Simulation summary

Rh2CoCu2Al5(010) slab (Amm2), 8.3-Å-thick slab
functional: PBEsol
theoretical energy band gap: 0.00 eV

HfWPd2Si2 (Pmn21)
functional: SCAN+rVV10
theoretical energy band gap: 0.00 eV

Zr2O(001) slab (P42/mnm), 4.9-Å-thick slab
functional: HSE06
theoretical energy band gap: 0.00 eV

HfZr2S3Se3 (R3), freestanding sheet, 2-layer-thick film
functional: r²SCAN+rVV10
theoretical energy band gap: 0.97 eV

Ba2MgSn2 (C2/m)
functional: HSE06
theoretical energy band gap: 0.00 eV

MgZrPdZn (F-43m), (110) surface, 4.6 Å film
functional: HSE06
theoretical energy band gap: 0.00 eV

MgAg8In2 (C2/m), (100) surface, 7.2 Å film
functional: LDA
theoretical energy band gap: 0.00 eV

YScIn2N4 (P4mm)
functional: LDA
theoretical energy band gap: 0.46 eV